With r²SCAN, we obtain for a (001) slab of CaFe2SiC (Cmcm) a work function Φ of 3.21 eV.
With r²SCAN, we obtain for a (100) slab of Hf5IrSb2 (I4/mcm) a work function Φ of 4.15 eV.
With r²SCAN, we obtain for a (100) slab of Sc5O2 (C2/c) a work function Φ of 2.89 eV.
With r²SCAN+rVV10, we obtain for a (111) slab of LaScAu (P4/nmm) a work function Φ of 3.46 eV.
Calculations on the (121) surface of MnPd4 (I4/m) with r²SCAN yield a work function Φ of 4.92 eV.
Calculations on the (10-12) surface of BaAu2 (P6/mmm) with r²SCAN yield a work function Φ of 2.94 eV.
Calculations on a (201) slab of Lu4Ni2PbGe4 (C2/m) (spin-restricted) with r²SCAN yield a work function Φ of 3.29 eV.
Calculations on the (111) surface of Zr2NiAs (P21/m) (no spin) with r²SCAN yield a work function Φ of 3.80 eV.
With r²SCAN+rVV10, we obtain for a (312) slab of Th2Ag (I4/mcm) a work function Φ of 3.46 eV.
Calculations on the (001) surface of HfMoTc (Imma) with r²SCAN yield a work function Φ of 3.88 eV.
Calculations on the (10-12) surface of SrLaIn (P63/mmc) with r²SCAN yield a work function Φ of 2.91 eV.
With r²SCAN, we obtain for a (130) slab of Ni5O4(AsO4)2 (C2/m) a work function Φ of 5.96 eV.
Calculations on the (100) surface of LiCu2 (Fd-3m) with r²SCAN yield a work function Φ of 3.89 eV.
With r²SCAN, we obtain for the (001) surface of Mn4Pt10ZnGe (P2/m) a work function Φ of 5.01 eV.
With r²SCAN, we obtain for the (102) surface of Mn3FeGa4 (P4/mmm) a work function Φ of 4.31 eV.
With r²SCAN, we obtain for the (001) surface of Hf3V2Ga6 (Pmmn) a work function Φ of 4.21 eV.
Calculations on the (11-1) surface of HfMoO4 (P21/c) with r²SCAN+rVV10 yield a work function Φ of 4.34 eV.
With r²SCAN, we obtain for a (211) slab of HgPb26 (Fm-3m) a work function Φ of 3.90 eV.
With GGA-PBEsol, we obtain for a (11-22) slab of Zr2O (P312) a work function Φ of 3.51 eV.
With r²SCAN, we obtain for a (023) slab of Zr3NiN (Cmcm) (spin-restricted) a work function Φ of 4.00 eV.
With r²SCAN, we obtain for the (010) surface of Mo2IrB2 (Pnnm) a work function Φ of 5.22 eV.
Calculations on the (310) surface of ScAg4 (I4/m) with r²SCAN yield a work function Φ of 4.04 eV.
Calculations on a (10-13) slab of DyPt2In (P63/mmc) with r²SCAN yield a work function Φ of 3.85 eV.
Calculations on a (311) slab of Ti2Ir6B (Fm-3m) with r²SCAN yield a work function Φ of 4.74 eV.